DFT results

Formula  System  Theory  Remark  Result
a-Al2O3 (7.2 OH/nm²)  MoO2Cl2 adsorbed on a full inhibitor layer of butanoic acid (bound by nPrCOOH + OH* → C4H7O2* + H2O; 4.5 per nm²), less one molecule per cell,, 1.11 nm² cell  r2SCAN+rVV10  one patch of a glass that a learned potential made; the reference layer relaxed to a lower form; the slab has a lower form  shortest distance from the molecule's O to the surface's H 1.80 Å; shortest distance from the molecule's Mo to an inhibitor's O 2.10 Å; height of the precursor's Mo above the undisturbed layer's top heavy atom -1.5 Å; net Bader charge of the adsorbed molecule -0.15 e
(2×1)-reconstructed Si(100) with each dimer capped by one NH2 and one H (NH2 groups all on the same side of the row)  methoxo(methyl)bis(methylcyclopentadienyl)hafnium adsorbed, 1.18 nm² cell  r2SCAN+rVV10  crowded by its periodic images  shortest distance from the molecule's O to the surface's H 1.98 Å
Si3N4 (amorphous, 4.3 F and 4.3 NH per nm² of surface)  tetrakis(tert-butoxo)hafnium adsorbed, 1.16 nm² cell  r2SCAN+rVV10  crowded by its periodic images; one patch of a glass that a learned potential made; the slab has a lower form  shortest distance from the molecule's O to the surface's H 2.09 Å; net Bader charge of the adsorbed molecule 0.05 e
amorphous SiO2 with 4.1 OH per nm²  tricarbonyl(trimethylenemethane)ruthenium adsorbed on a full inhibitor layer of 1,3-diisopropylimidazol-2-ylidene (bound by IiPr + H* → C9H17N2*; 0.7 per nm²), 1.45 nm² cell  r2SCAN+rVV10  one patch of a glass that a learned potential made; the slab has a lower form  shortest distance from the molecule's O to the surface's H 2.38 Å; height of the precursor's Ru above the undisturbed layer's top heavy atom 0.3 Å; net Bader charge of the adsorbed molecule 0.00 e
θ-TaN(0001) with 1 ML NH on the next-layer N sites  MoO2Cl2 adsorbed, 0.89 nm² cell  r2SCAN+rVV10  crowded by its periodic images; the adsorbed molecule is an ion  shortest distance from the molecule's O to the surface's H 2.19 Å; net Bader charge of the adsorbed molecule -0.51 e
a-HfO2 (6.7 OH/nm²)  tris(acetylacetonato)ruthenium adsorbed, 2.39 nm² cell  r2SCAN+rVV10  one patch of a glass that a learned potential made  shortest distance from the molecule's O to the surface's H 1.68 Å; net Bader charge of the adsorbed molecule 0.03 e